DFT results

At the PET-MAD-S 1.6 (machine-learned potential) level, LaPt2GeAs (Pmm2) (remark: without LO-TO splitting) shows a highest phonon wavenumber at q = 0 (without LO–TO splitting) of 217 cm^-1. According to LAK, hexagonal close-packed Ir (-1% (0001) biaxial strain) has a mean density of states in a window of roughly ±0.2 eV centred on EF of 1.153 states/eV per atom, an E(ε) − E(0) of 5.455 meV atom⁻¹ and an average in-plane stress (tensile positive) of -5.732 GPa. According to GGA-PBEsol, RbMg2AsSe (No. 119) (in the RbCd2AsSe lattice) (remark: doubtful) has a hole effective mass (harmonic mean over directions) of 0.803 m₀. According to GGA-PBE, TiZrN2 (No. 123) (pressure: 4 GPa) (remark: without LO-TO splitting) has a highest phonon wavenumber at q = 0 (without LO–TO splitting) of 570 cm^-1. At the GGA-PBE level, Mg3CO (No. 67) shows a unit-cell edge length a of 7.305 angstrom, a unit-cell edge length b of 7.504 angstrom, a c-axis length of 5.174 angstrom, a crystal density of 2.364 g/cm³, a nearest-neighbor distance averaged over all atoms of 2.188 angstrom and a d_min(O–first shell) of 2.282 angstrom. According to GGA-PBEsol, HfTiO4 (No. 47) (-2% (001) biaxial strain) has a volume per atom of 11 A^3/atom. According to PET-OMat-S (machine-learned potential), V2SbTe2 (No. 194) (remark: doubtful: it includes the strain energy of another functional's geometry) has a ΔEf of -0.2 eV per atom. According to GGA-PBE, Ge3Sn (No. 164) has a crystal density of 5.194 g/cm³, a nearest-neighbor distance averaged over all atoms of 2.542 angstrom, a unit-cell edge length a of 4.231 angstrom, a c-axis length of 13.88 angstrom and a mean Sn-site bond distance (CN = 4) of 2.649 angstrom. According to r2SCAN+rVV10, HfSeTe (No. 187) (-0.5% (0001) biaxial strain) has a calculated E_gap of 0.0 eV. At the GGA-PBEsol level, Ca2ZrTiO6 (No. 160) shows a CBM effective mass of 1.07 m₀. According to GGA-PBE, CrB-type VB (+0.75% (001) biaxial strain) has a mean density of states in a window of roughly ±0.2 eV centred on EF of 0.314 states/eV per atom, a Fermi velocity averaged over the Fermi surface of 3.828 10⁵ m/s, an E(ε) − E(0) of 2.014 meV atom⁻¹ and an average in-plane stress (tensile positive) of 4.712 GPa. At the GGA-PBEsol level, PdPtSi2 (No. 26) shows a mean density of states in a window of roughly ±0.2 eV centred on EF of 0.253 states/eV per atom.